Simulation summary

InSbSe (space group Pm), sheet, 1 layer by r²SCAN+D3(BJ) -> theoretical min. direct gap 1.986 eV
Ba$_{2}$Bi$_{2}$O$_{2}$Te$_{3}$(010) surface (space group C2/m), 8.7 Å film by optPBE-vdW -> ionization potential 4.40 eV
SiC2N4 (space group Pn-3m), Ni substituting for C, 1 in 16 by DFT (LDA) (remark: doubtful: it includes the strain energy of another functional's geometry) -> energy of substitution 4.44 eV
HgZn$_{3}$S$_{4}$ (space group Pmn2$_{1}$), Te$_\text{S}$ center (site 2 of 3), 1 in 16 by DFT-HSE06 -> cell length a 7.901 Å, unit-cell parameter b 6.817 Å, unit-cell edge length c 6.476 Å, mean dopant–neighbour distance over the 4 closest atoms 2.635 Å, relative change in mean atomic volume 2.321 %
FeIr$_{2}$Ni$_{8}$(110) surface (space group C2/m), 6.8 Å film by HISS -> theoretical band gap E$_{g}$ 0.00 eV
InGaAl2N4 (space group I-42m), Mg substituting for Al, 1 in 8 by DFT-r2SCAN -> cell length a 4.585 Å, unit-cell edge length c 9.110 Å, mean dopant–neighbour distance over the 4 closest atoms 2.062 Å, relative change in mean atomic volume 1.472 %
Ag9Ga2Sn (space group P4/mmm), neutral Ag vacancy (site 2 of 4), 24-atom cell by OFR2 (remark: doubtful) -> electronic DOS in a window of about ±0.4 eV centered on the Fermi energy 0.356 states/eV per atom
IrAsTe(100) surface (space group P2$_{1}$/c), 12.4 Å film by SCAN+rVV10 -> electron affinity (EA) 4.40 eV
MgNb$_{3}$O$_{8}$ (space group Cm), Cl$_\text{O}$ center (site 2 of 8), 12.5% Cl by vdW-DF3-opt2 -> electronic DOS in a window of about ±0.4 eV centered on the Fermi energy 0.367 states/eV per atom
CaZn$_{2}$Al$_{2}$(100) surface (space group I4/mmm), 8.2 Å film by HISS (remark: doubtful: it includes the strain energy of another functional's geometry) -> surface energy γ 1.13 J m-2
Na3Sr3AsPSb (space group P-6) by DFT-HSE06 -> formation energy -0.92 eV/atom
AuCu5, (10-10) film, about 12 Å thick ({11-20} on the underlying hexagonal axes), with Ni for the outermost Cu by DFT-HSE06 -> electronic DOS in a window of about ±0.2 eV centered on the Fermi energy 0.219 states/eV per atom, spin polarisation of the electronic states near the Fermi level -4.55 %, maximum site-projected spin moment 1.012 μ_B
Sr$_{5}$Si$_{2}$As (space group Fmmm) by DFT-r2SCAN -> cell length a 11.50 Å, unit-cell parameter b 11.51 Å, unit-cell edge length c 15.31 Å
Pd$_{4}$Pt$_{4}$In (space group I4/mmm) by LDA (VWN) -> electronic DOS in a window of about ±0.4 eV centered on the Fermi energy 1.048 states/eV per atom
Rb$_{2}$CuAgZn$_{2}$S$_{4}$ (space group C2/m) by optB88-vdW -> energy of mixing ΔE$_{mix}$ (reference states: RbAgZnS$_{2}$ and RbCuZnS$_{2}$, both in space group Cmme) -1.401 meV atom⁻¹
Sr$_{2}$PtZn(100) surface (space group P2$_{1}$/m), 5.8 Å film by N12 -> electronic DOS in a window of about ±0.2 eV centered on the Fermi energy 0.581 states/eV per atom
beta-TaNO (space group P21/c), Pt substituting for Ta, 1 in 8 by DFT-r2SCAN -> cell length a 5.016 Å, unit-cell parameter b 5.020 Å, unit-cell edge length c 5.196 Å, mean dopant–neighbour distance over the 7 closest atoms 2.138 Å, relative change in mean atomic volume 0.852 %
chromium aluminum carbide(11$\bar{2}$0) surface (space group R$\bar{3}$m), 4.2 Å film by DFT-PBEsol -> work function 4.25 eV
InNiSb (space group F-43m), (110) surface, 4.4 Å film by DFT-PBEsol -> surface energy γ 0.82 J m-2
BaAu2BiSb (space group P4/nmm) by DFT-r2SCAN -> volume per atom 27.9 Å³ per atom
dinickel silicide(10$\bar{1}$0) surface (space group P$\bar{6}$2m), 5.5 Å film by PBEsol+DMFT -> largest local d moment surviving at long times in the paramagnet 0.162 μ_B, instantaneous d-shell moment (maximum over sites) 0.986 μ_B, quasiparticle mass enhancement 1/Z 1.431
Cs2MoOBr5 (space group I4mm), S substituting for O, 1 in 4 by DFT-PBEsol -> net magnetic moment of the simulation cell (spin only) 4 μ_B, maximum site-projected spin moment 0.677 μ_B
Ba$_{2}$Sr$_{6}$Ca(100) surface (space group C2/m), 18.7 Å film by DFT-HSE06 (remark: doubtful: it includes the strain energy of another functional's geometry) -> surface energy γ 0.39 J m-2
Ta7Mo (space group Im-3m), neutral Ta vacancy (next to 2 Mo and 6 Ta), 32-atom cell by DFT-r2SCAN -> average nearest-neighbor outward relaxation at the defect site -0.156 Å, largest displacement of a host atom 0.198 Å
Zn$_{12}$Sb$_{5}$As$_{3}$O$_{24}$ (space group P1) by DD-RSH-CAM -> theoretical band gap E$_{g}$ 5.75 eV
silver metaborate (space group C2/c) by DFT-PBEsol -> lowest optical phonon frequency at Γ (imaginary shown as negative) 93.23 1/cm, one-third of the trace of the high-frequency dielectric tensor 3.839, long-wavelength refractive index n$_{∞}$ averaged over polarisation directions 1.959
Ti$_{3}$AgTe$_{6}$ (space group R$\bar{3}$) by GAM -> theoretical band gap E$_{g}$ 0.00 eV
Sr6TiO8 (space group Fm-3m), Ba substituting for Sr, 1 in 12 by MACE-MPA-0 (machine-learned potential) -> energy of substitution 0.83 eV
hafnium oxide(100) surface (space group Pmn2$_{1}$), 8.5 Å film by DFT-HSE06 -> ionization potential 6.16 eV
IrSF (space group P3m1) by rVV10 -> incompressibility 62 GPa
2H-tungsten diselenide by DFT-r2SCAN -> theoretical largest eigenvalue gap in the neighborhood of the Fermi level 1.143 eV, theoretical ε(lowest unoccupied) − ε(highest occupied) 1.143 eV [experiment: band gap 1.2 eV (layer-type)]
Mg$_{3}$RhAg$_{2}$(101) surface (space group P4/mmm), 9.1 Å film by DFT-r2SCAN -> average nearest-neighbor distance 2.722 Å, film thickness (nucleus to nucleus) 8.231 Å, shortest nearest-neighbor distance 2.559 Å